Computed values

DFT-LDA predicts that MgCd$_2$CuO$_4$ in Cmmm, No. 65 (remark: doubtful: it includes the strain energy of another functional's geometry) has a formation energy per atom of -1.33 eV atom⁻¹.

SG4 predicts that Cs$_2$LiSb in Cmcm, No. 63 (remark: doubtful: it includes the strain energy of another functional's geometry) has a formation energy per atom of -0.42 eV atom⁻¹.

HSE12 predicts that CuInSn(101) in P4$_2$/mmc, No. 131 (10.9 Å film) (remark: doubtful: it includes the strain energy of another functional's geometry) has a γ$_{surf}$ of 0.62 J/m^2.

PET-OMat-S+D3(BJ) (machine-learned potential) gives Ir substituting for S (site 2 of 3) in TiS3 in P21/m (1 in 24) a ΔE$_{sub}$ of 2.40 eV.

HSE12+SOC gives LuHf$_2$In$_5$ in Cmmm, No. 65 a DOS within ~0.4 eV of E$_F$ of 0.455 states/eV per atom and an alloy formation enthalpy from the Cmmm parent compounds Lu$_3$In$_5$ and Hf$_3$In$_5$ of 71.00 meV/atom.

TM predicts that a neutral vacancy on the iridium sublattice (site 2 of 3) in Fe$_{13}$Ir$_3$ in P4/mmm, No. 123 (32-atom cell) has a DOS within ~0.4 eV of E$_F$ of 0.795 states/eV per atom, a DOS spin polarization near E$_F$ of -7.83 %, a net spin magnetization integrated over the cell of 72.74 Bohr magnetons and a maximum site-projected spin moment of 2.791 Bohr magnetons.

MACE-MPA-0 (machine-learned potential) predicts that LaYPd$_2$In$_4$ in Amm2, No. 38 has a frequency of the lowest Γ-point optical mode (negative values denote imaginary frequencies) of 59.03 cm^-1.

DFT (PBEsol) gives YCoRuGe$_2$(100) in I$\bar{4}$m2, No. 119 (4.0 Å film) (remark: doubtful) a total magnetic moment per atom of 0.16 Bohr magnetons per atom.